V3Fe (Pm-3n, #223), aluminum incorporated on the iron sublattice (Al_Fe), 1-in-8 replacement by OFR2 → density of states N(E) averaged over approximately EF ± 0.4 eV 0.876 states/eV per atom
Ba2UCoO6 (Fm-3m, #225) by LDA+U (remark: doubtful) → density of states N(E) averaged over approximately EF ± 0.4 eV 0.439 states/eV per atom, spin polarization near EF -68.39 %
TiS (P63/mmc), Se substituting for S, 1 in 18 by optB88-vdW → density of states N(E) averaged over approximately EF ± 0.4 eV 0.675 states/eV per atom
Fe2CoPt2Ni3 (P4mm, #99) by GGA-PBEsol → density of states N(E) averaged over approximately EF ± 0.4 eV 0.916 states/eV per atom, spin polarization near EF -52.25 %, largest atomic spin magnetic moment 2.979 μ_B
CaTi2Ir2 (I4/mmm, #139) by r²SCAN → density of states N(E) averaged over approximately EF ± 0.4 eV 0.693 states/eV per atom
MoWTi4Al6 (Cm) by GGA-PBEsol → density of states N(E) averaged over approximately EF ± 0.4 eV 0.750 states/eV per atom, energy relative to the composition-weighted average of WTi2Al3 and MoTi2Al3 in their Amm2 forms -0.081 meV atom⁻¹
ScTiCu4In2 (P4/mmm, #123), neutral scandium vacancy (VSc), 32-atom supercell by HSE → density of states N(E) averaged over approximately EF ± 0.4 eV 0.294 states/eV per atom
IrAl3 (P6_3/mmc, #194), antimony incorporated on the iridium sublattice (SbIr), doped with 25% antimony by DFT-LDA → density of states N(E) averaged over approximately EF ± 0.4 eV 0.270 states/eV per atom
Sc2NS (P63/mmc), neutral N vacancy, 32-atom cell by HSE → density of states N(E) averaged over approximately EF ± 0.4 eV 0.328 states/eV per atom
Zr2Ti2VC5 (R-3m, #166), silicon incorporated on the carbon sublattice (Si_C) (next to 3 Ti and 3 Zr), 1-in-20 replacement by SOGGA → density of states N(E) averaged over approximately EF ± 0.4 eV 0.286 states/eV per atom
Sr2CaPt7Si2 (C2/m, #12) by HSEsol → density of states N(E) averaged over approximately EF ± 0.4 eV 0.280 states/eV per atom
Ba4GeP (P4/mmm) by MVS (remark: doubtful: the average over energy may be far from the value at the Fermi level itself, and can even change the other way) → density of states N(E) averaged over approximately EF ± 0.4 eV 0.483 states/eV per atom